Simulation summary

r2SCAN+rVV10 predicts that monoclinic C6H6MnN4S2 in P21/c, monoclinic has an E_hull of 245 meV/atom, an E_coh per atom of 4.74 eV/atom and a mass density of 1.70 g/cm3. r2SCAN predicts that orthorhombic Y2NiB10 in Pbam, orthorhombic has a computed band gap of 0.00 eV.